Calculated properties

Within DFT-LDA, YTiBr6 (yttrium titanium bromide) (space group R3) (remark: doubtful: it includes the strain energy of another functional's geometry) is found to have an enthalpy of mixing ΔH_mix from the R-3 end members YBr3 and TiBr3 of 24.33 meV atom⁻¹.